Computed values

Within PBEsol on HSE06 geometries, a copper-on-indium substitution in c-In₂O₃ (charge +1, spin 3/2, on the In site with 6 O at a mean 2.18 Å, about C1 symmetry, nucleus: O with 1 Cu at 2.05 Å and 3 In at 2.17 to 2.22 Å, 2.05 Å from the atom with the most spin) (remark: the ground state is unsure; not a gapped ground state in this method) is found to have a ¹⁷O Fermi contact term of -13.3 MHz, an electron–nuclear dipolar coupling constant T for ¹⁷O (A∥ = A_iso + 2T) of -8.77 MHz, a ¹⁷O quadrupole coupling constant of -3.01 MHz and a spin density integrated over the atom's Voronoi cell of 0.172 electrons.
Within r2SCAN+rVV10, the band of the Ge-H stretch of GeH bonded to three Si (one mode per cell) at the reacting site after the step SiH2Cl2(g) → SiHCl2* + H* (at neighbouring atoms of two dimers in one row (bare Ge and bare Ge)) on silicon (001) (clean, 2x1 reconstruction) (2.4 nm² per periodic cell) (remark: not checked against measurements; this method's intensities are noisy on Si and Ge, and weak ones by twofold or more; the product may have lower forms) is found to have an IR band intensity per simulation cell (electric field along the surface normal) of 17 km/mol.
ClF₃ adsorbed on an amorphous Al₂O₃ surface carrying 7.2 F per nm² (molecular adsorption, coverage 0.90 nm⁻²) was studied in RPBE-D3//r2SCAN+rVV10 (remark: not checked against measurements; partly dissociated, with a bond stretched by over 18%; one small patch, and a learned potential made the glass; the surface is metastable, as it has a lower form; a bond of the surface opens), where its adsorption energy, defined as E(adsorbate/surface) − E(surface) − E(free adsorbate) equals -1.19 eV.
Within r2SCAN+rVV10, the reaction Si-N + H2 → Si-H + H-N of one molecule with one Si-N bond in amorphous SiCN:H dielectric whose H atomic fraction is 39% (represented by Si₃₆N₂₂C₂₈H₅₄) (at one reaction site screened for a low transition-state energy, with a 1.75 Å bond, first shell of attacked Si: 2 N and 2 C, of leaving N: 1 H and 2 Si at 108° and 115° from that bond) (remark: the glass is a bond-switching model; the attacked bond doesn't fully break) is found to have a calculated E_g (supercell, Γ, product state) of 3.86 eV.
Within ωB97M-V/C-PCM//B3LYP-D4, the aqueous cleavage of the Si-As bond of SiH2(OH)-AsH2 (a cluster model of arsenic-doped silicon) by HF2⁻ (3 added explicit waters, c(etchant) = 1 mol/L, along the associative path) (remark: this method missed its lab check; the change with temperature is unreliable) is found to have a log10(k_Eyring/s⁻¹) per bond at 80 °C with 1 mol/L etchant of 4.4.
An O atom (bonded to 2 In and 1 Ga at 1.83 to 2.13 Å) (the higher in coupling of 2 such) in low-density amorphous InGaZnO₄ (5.24 g/cm³) (defect-free quenched configuration #1) was studied in HSE06 on r2SCAN geometries (remark: such values missed their lab check; a learned potential made the glass), where its C_Q(¹⁷O) equals 5.02 MHz.
Within LDA, wurtzite-structure AlN containing 8.33 at.% magnesium and 8.33 at.% hafnium relative to total cations (film orientation (0001), +1% biaxial strain, Al₄₀Mg₄Hf₄N₄₈ simulation cell, one quasi-random structure) (remark: not checked against measurements) is found to have an a-axis length of 3.186 angstrom and a lattice parameter c of 4.918 angstrom.
Within HISS, a missing nitrogen atom near the interface of Al₀.₂₅Ga₀.₇₅N coherently grown on GaN(0001) (6.1 Å into the Al₀.₂₅Ga₀.₇₅N from interface 1, the Ga-face (0001) of GaN against Al₀.₂₅Ga₀.₇₅N, site bonded to 1 Al + 3 Ga) (remark: one site in one model; a metastable level in HSE06; the same calculation in HSE06 missed its lab check) is found to have a +3/+2 CTL relative to the GaN VBM of 0.96 eV and a +2/+1 CTL relative to the GaN VBM of 0.91 eV.
oxygen vacancy (V_O) in amorphous indium gallium zinc oxide with In:Ga:Zn = 1:3:6 (sample mean) was studied in r2SCAN + transition-state theory (remark: a learned potential made the glass; not checked against measurements), where its log₁₀(D / cm² s⁻¹) at 100 °C for E_F = E_CBM, including trapping at q = 0 equals -21.1, its log₁₀(D / cm² s⁻¹) at 200 °C for E_F = E_CBM, including trapping at q = 0 equals -17.0, its log₁₀(D / cm² s⁻¹) at 300 °C for E_F = E_CBM, including trapping at q = 0 equals -14.3 and its log₁₀(D / cm² s⁻¹) at 400 °C for E_F = E_CBM, including trapping at q = 0 equals -12.4.
Si2 W1 (#139) (C11b crystal, pulled along [001], hydrostatic confining pressure held at 4 GPa, other stresses relaxed, stress and strain exclude the hydrostatic preload) was studied in RPBE (remark: past the first instability in r2SCAN), where its σ_true (tension, ε = 10%) equals 32.0 GPa, its σ_true (tension, ε = 12.5%) equals 34.9 GPa, its σ_true (tension, ε = 15%) equals 36.4 GPa, its σ_true (tension, ε = 17.5%) equals 37.3 GPa, its σ_true (tension, ε = 20%) equals 36.9 GPa and its σ_true (tension, ε = 22.5%) equals 36.2 GPa.
Within PBEsol on HSE06 geometries, a copper substitutional in diamond (C) (charge -1, spin 1, about C2v symmetry, nucleus: Cu with 8 C at 1.76 to 2.49 Å, part of the defect and with the most spin) (remark: transition-metal guests' couplings missed their lab check; the orbital term is left out, and may be large) is found to have an axial hyperfine parameter b of copper-63 (A∥ = a_iso + 2b) of -53.6 MHz.
one H2 molecule on free-standing monolayer 1H-MoS2 with one S vacancy in the upper face (in its physisorption well on the upper side) was studied in HSE06-D3(BJ) on r2SCAN+rVV10 geometries (remark: the molecule can also react with the sheet), where its calculated Γ–Γ electronic gap with 80 membrane atoms per supercell equals 1.72 eV.
NiCp2 adsorbed on Ru(0001), with a quarter layer of O in hcp hollows (2×2) (molecular adsorption, coverage 0.99 nm⁻²) was studied in r2SCAN+rVV10 (remark: partly dissociated, with a bond stretched by over 18%), where its net QTAIM charge of the adsorbate equals 0.18 e, its work function change upon adsorption equals -1.29 eV and its absolute value of the Hirshfeld magnetic moment on the adsorbate equals 1.19 μ_B.
An iron interstitial in beta-Si₃N₄ (#176) (overall spin moment 3 μB when the defect charge is +1, 2 μB when it is 0) was studied in DD-r2SCAN (remark: such values missed their lab check), where its emission linewidth at 0 K for electron capture by the +1 charge state equals 0.53 eV and its emission FWHM at 0 K for hole capture in charge state 0 equals 0.55 eV.
Ge1 Mg1 Ni1 (#62) (DFT-r2SCAN optimised structure, b_0 < a_0 < c_0) was studied in LAK + Boltzmann transport with a constant mean free path (remark: the same calculation in r2SCAN missed its lab check; the mean Hall coefficient's sign depends on the scattering that is assumed; so anisotropic that a polycrystal's value can lie far from the mean), where its ordinary Hall coefficient for B ∥ a and ω_cτ ≪ 1 at 295 K (R_H < 0 for electrons) equals -0.969 ×10⁻¹⁰ m³/C, its ordinary Hall coefficient for B ∥ b and ω_cτ ≪ 1 at 295 K (R_H < 0 for electrons) equals -0.063 ×10⁻¹⁰ m³/C, its normal Hall coefficient at 295 K in a weak magnetic field parallel to c (negative for n-type conduction) equals -0.264 ×10⁻¹⁰ m³/C and its orientationally averaged weak-field ordinary Hall coefficient at 295 K equals -0.432 ×10⁻¹⁰ m³/C.
Within optB88-vdW//rev-vdW-DF2, the reaction Ir(MeCp)(chd)* → Ir(cyclo[CH2CHCHCHCHCH])(MeCp)* + H* on Ir(111) precovered with 3.7 NH per nm² (1.61 nm² cell, chd: 1,3-cyclohexadiene) (remark: the same calculation in rev-vdW-DF2 missed its lab check on clean surfaces' barriers; the barrier may be too high, as the path starts above the reactants' lowest state; the layer rearranges into a higher form than its reference, and a lower one may exist; the search may have missed a lower arrangement of the layer; it binds differently on the clean surface) is found to have a coverage-induced shift of the transition-state energy from its clean-surface value, both relative to the gas phase of 1.11 eV.
Within harmonic transition-state theory on RPBE//rev-vdW-DF2, CNH* dissociation into NH* and C* on the Co/Si-terminated CoSi(100) surface is found to have a log10(k_f/s⁻¹) at 200 °C of -12.6, a log10(k_f/s⁻¹) at 300 °C of -8.6 and a log10(k_f/s⁻¹) at 400 °C of -5.7.
Within r2SCAN-D4//ωB97X-D3(BJ), the product-side complex on the gas-phase ligand-exchange pathway from GaF₃ + AlCl₃ to GaClF₂ + AlCl₂F (spin multiplicity 1) (remark: not checked against measurements) is found to have a ΔH(298 K) relative to separated reactants of -245.1 kJ/mol.
Within PBEsol, perovskite SrTiO3 ((001) film at +3% biaxial strain, space group Ima2, pseudocubic axes a ≤ b) (remark: the same calculation in r2SCAN+rVV10 missed its lab check; the cell is polar, so this may be a frozen ferroelectric's response; r2SCAN+rVV10 missed a lab check of how strain shifts anatase's soft mode; omits the quantum motion that keeps real SrTiO3 non-polar) is found to have a soft phonon frequency for polarization along a of 65 1/cm, a polar soft-mode frequency ω_SM along b of 65 1/cm, a soft-mode frequency along the c axis of 67 1/cm, a Δε_soft/ε_ion along a of 0.26, a soft-mode share of the b-axis lattice permittivity of 0.26 and a fraction of the c-axis ionic permittivity due to the soft mode of 0.15.
A boron interstitial in Ta (#229) was studied in r2SCAN (remark: not checked against measurements), where its formation energy above that of the most favorable B site equals 0.00 eV.
Within CCSD(T)//ωB97X-D3(BJ), the gas-phase dissociative electron attachment e⁻ + SiEt2 → SiEt + C2H5⁻ (remark: not checked against measurements) is found to have a thermochemical threshold at 0 K of 3.21 eV.
Within ωB97M-V//ωB97X-D3(BJ), Cl⁻ production by DEA to gas-phase ICl₂ with ICl as the neutral fragment (remark: not checked against measurements) is found to have a thermochemical threshold at 0 K of -2.76 eV.
O_i in a-In-Ga-Zn-O (In:Ga:Zn = 4:1:1) (at a site where it rests at charge 0 as a peroxide ion, with O bonded to Zn at 2.08 Å, In at 2.16 Å, and O bonded to In at 2.18 Å, In at 2.31 Å, Zn at 2.36 Å) was studied in DD-PBE0 (remark: a learned potential made the glass; not checked against measurements, and a related check on crystals missed; a single hole may be bound too weakly; one site in one model), where its (0/-1) defect level below the bottom of the conduction band equals 0.38 eV, its (-1/-2) defect level below the bottom of the conduction band equals 1.24 eV, its (0/-1) defect level above the top of the valence band equals 2.58 eV and its (-1/-2) defect level above the top of the valence band equals 1.73 eV.
Within LC-ωPBE-D3(BJ)/SMD//B3LYP-D4, aqueous-phase Si–O bond scission in the SiO₂ cluster model SiF₃-OSiH₃ by HO₂⁻ without O–O cleavage in the anion (3 additional explicit water molecules, 1 M etchant, associative pathway, not the lowest path found) (remark: this method missed its lab check; rough, as a constrained structure stands in for a saddle) is found to have a Gibbs free energy barrier at 25 °C (largest rise from the reactants or any preceding minimum) of 59.6 kJ/mol.